Calculated properties

[rev-vdW-DF2] an adlayer of N(CH3)2 on Si-terminated tetragonal WSi2(112), 1.24 nm² cell (remark: not checked against measurements): adlayer formation energy per adsorbate at 0.8 nm⁻², from CH4(g), NH3(g) and H2(g) = 0.57 eV, adlayer formation energy per adsorbate at 1.6 nm⁻², from CH4(g), NH3(g) and H2(g) = 0.55 eV, adlayer formation energy per adsorbate at 2.4 nm⁻², from CH4(g), NH3(g) and H2(g) = 0.59 eV, adlayer formation energy per adsorbate at 3.2 nm⁻², from CH4(g), NH3(g) and H2(g) = 0.62 eV, adlayer formation energy per adsorbate at 4.0 nm⁻², from CH4(g), NH3(g) and H2(g) = 0.68 eV, adlayer formation energy per adsorbate at 4.8 nm⁻², from CH4(g), NH3(g) and H2(g) = 0.77 eV
[r2SCAN+rVV10] ZrO2:Ga,Sc (P21/c monoclinic), Ga on 6.25% and Sc on 6.25% of cation sites, compensating vacancies on 3.12% of O sites, 0 GPa, Zr28Ga2Sc2O62 quasirandom supercell, single configuration: effective coordination of Ga atoms = 5.3, mean bond length around Ga = 1.980 Å, effective coordination of Zr atoms = 6.5, mean bond length around Zr = 2.132 Å, effective coordination of Sc atoms = 6.7, mean bond length around Sc = 2.156 Å
[RPBE] Ti_3/F-TiN(111) (full F layer on the next N sites), lowest-energy structure found, surface reactions included (remark: the same calculation in r2SCAN+rVV10 missed its lab check; it reacts with the surface, and a lower structure may well be missing; an idealized termination): cluster binding energy per atom vs. separated adatoms on the surface (positive = bound) = 0.91 eV, E/atom above the bulk metal = 0.82 eV, binding energy per atom relative to free atoms (positive = bound) = 3.99 eV
[r2SCAN+rVV10//rev-vdW-DF2] reaction dmap* → CH3N(CH3)CH2C(CH3)O* + H* on Ni-terminated δ-Ni2Si(100) (axes b < a < c), dmap: 1-dimethylamino-2-propoxide (remark: the same calculation in rev-vdW-DF2 missed its lab check): energy barrier for the surface reaction from the adsorbed initial state = 1.14 eV